hexagonal NbSe<sub>2</sub> (0001) on trigonal CaZn<sub>2</sub>P<sub>2</sub> (0001) was studied in r²SCAN+rVV10, where its shortest nearest-neighbour distance across the interface equals 2.80 angstrom and its interfacial dipole shift equals 0.978 eV.

Within r²SCAN+rVV10, body-centered cubic Mo (110) on monoclinic Hf<sub>2</sub>Te (001) is found to have a work of separation W<sub>sep</sub> of 2.53 J/m2, a shortest nearest-neighbour distance across the interface of 2.73 angstrom and a CPD of 1.24 eV.